Task: estimate the hybrid DFT (HSE06) result for interstitial H in amorphous InGaZnO4 (cooled at 3 K/ps) (mean over 3 sites with 1 In + 1 Ga around the hydroxyl's O) (remark: a learned potential made the glass; not checked against measurements).
Answer: lowest single-hop barrier (charge +1, the proton moves to another O) 0.60 eV